Within r²SCAN+rVV10, GeNbSe6 [C2/m] is found to have a volume of 23.2 Å³/atom.
Within DFT-r2SCAN, Ag2BeSiSe4(010) surface [Pc] is found to have a surface energy of 0.20 J/m2.
Ca2Sn2O5Cl2 [I4/mmm] was studied in r²SCAN+rVV10 for the defects, against the other code's G0W0 band edges, where its p-type doping limit above G0W0's valence-band top equals 2.44 eV and its n-type doping limit below G0W0's conduction-band bottom equals -0.11 eV.
Within linear response in LDA, V3Cr3Ge2 [R32] is found to have a largest Stoner factor of 0.75.
Within DFT-r2SCAN, V3CAs [Cmcm] is found to have a formation energy of -0.60 eV/atom.
The (010) surface plane of Ho-Zr-Ir compound HoZr3Ir2 [Pmc21] was studied in DFT-r2SCAN, where its surface energy equals 1.46 J/m2.
Within r²SCAN+rVV10, a neutral Se vacancy in RbDyCdSe3 [Cmcm] (remark: 4f moments left out) is found to have a change of the net moment by a vacancy of 0.00 μB.
Ba2Sb2O7 [Imma] was studied in r²SCAN+rVV10, where its density equals 6.48 g/cm³, its energy above competing phases equals 2 meV/atom and its cohesive energy equals 5.04 eV/atom.
Within DFT-r2SCAN, the (201) surface plane of Hf2MoSi2 (hafnium molybdenum silicide) [P4/mbm] is found to have a work function of 4.38 eV.
the Sc-Zr compound ScZr3 [P63/mmc] (treated as non-magnetic) was studied in r²SCAN+rVV10, where its calculated band gap equals 0.00 eV.
BiCuTe2 (bismuth copper telluride) [Pnma] was studied in HSE06 with spin-orbit coupling, where its excess of the least direct gap over the band gap by HSE06 with spin-orbit coupling equals 0.12 eV and its narrowing of HSE06's band gap by spin-orbit coupling equals 0.30 eV.
Er3SbTe2(010) surface [Immm] (slab: large) was studied in DFT-r2SCAN, where its adsorption energy of OH by r2SCAN equals -1.77 eV.
AuSi15C16 [I-43m] was studied in DFT-r2SCAN, where its bulk modulus equals 219 GPa.
MgSb2O6 [P42/mnm] was studied in DFT-r2SCAN, where its shear modulus equals 107 GPa and its Young's modulus equals 270 GPa.
Within r²SCAN+rVV10, the (102) surface plane of KCuZnTe2 (potassium copper zinc telluride) [I-4m2] is found to have a surface energy of 0.35 J/m2.
Within DFT-r2SCAN, YCuSi2 (yttrium copper silicide) [Cmcm] is found to have a mean energy of a set of vacancies of 0.87 eV.